Formula  Space group  Method  Bulk modulus B0 [GPa]
La2CrVS6  P21/c  DFT-r2SCAN  86
Ba₆PdAgAu₂  #146  DFT-r2SCAN  19
Ti₃CuO  #63  DFT-r2SCAN  172
C6H6IN  P32  r²SCAN+rVV10  11
LaTiTa₃O₁₁  #5  DFT-r2SCAN  184
GeP₇  #14  DFT-r2SCAN  31
VRuB₂  #26  DFT-r2SCAN  280
EuI₂  #62  r²SCAN+rVV10  20